DFT results

compound	space group	theory	spin moment at the Ce site [Bohr magnetons]
Ce₃Pd₃Bi₄	I4̄3d	MS2	0.00